Computed values

Calculations on the reaction Si-C + HBr → Si-Br + H-C of one molecule with one Si-C bond in hydrogenated amorphous silicon carbide (SiC:H) with 42% H (modelled as Si40C44H60) (at one 1.88 Å bond picked for a low transition state, with the attacked Si bonded to 3 C and 1 Si, and the leaving C to 2 H and 2 Si at angles of 111°, 111° and 112° to the bond) with r²SCAN+rVV10 (remark: this method missed its lab check on reaction energies; the glass is a bond-switching model) yield a reaction free energy ΔG (T = 25 °C, p = 1 bar for each gas) of -0.10 eV, a reaction free energy ΔG (T = 400 °C, p = 1 bar for each gas) of 0.45 eV and a reaction free energy ΔG (T = 900 °C, p = 1 bar for each gas) of 1.17 eV. With HISS, we obtain for interstitial hydrogen near the interface between amorphous HfO2 and the underlying amorphous In2O3 (host a-HfO2, depth from interface 1: 3.4 Å, bonded neighbors: 1 O at q = +1, 2 Hf at q = -1) (remark: one site in one model; shallow levels aren't counted; its depth differs with its charge) a stable defect charge from VBM to CBM of amorphous In2O3 of 1 e. Calculations on the pre-reaction complex for the gas-phase abstraction reaction Nb(CH3)3Cl2 + Cl → Nb(CH2)(CH3)2Cl2 + HCl (total electron spin 1/2) with ωB97X-D3(BJ) yield a carbon–hydrogen distance for the bond that the reaction cleaves of 1.10 angstrom, a Mayer bond order of the C–H bond broken in the reaction of 0.92, a Cl-H bond distance (bond that forms during the reaction) of 2.81 angstrom and a Cl-H Mayer bond order (bond formed by the reaction) of 0.00. Calculations on S on As's site with added H near the interface of Al2O3 on As-terminated In0.5Ga0.5As(001) (depth 4.0 Å in the In0.5Ga0.5As, upper As-terminated (001) face against Al2O3, interface 1) with hybrid DFT (HSE06) (remark: one site in one model) yield a total spin moment in charge state 0 of 0.00 μB.